transition state in the aqueous cleavage of the Cd-Se bond of Cd(OH)(H2O)2-SeH (a cluster model of CdSe) by H3PO4, 3 further explicit waters, etchant at 1 mol/L, direct path with no adduct; at this point: 2 Cd-O bonds form and Cd-Se breaks
functional: ωB97M-V/SMD//B3LYP-D4
Cd-Se Wiberg bond order (bond to the leaving group): 0.08
IAO net charge q(Cd) of the central atom: 1.57 e
leaving-selenium IAO charge: -0.79 e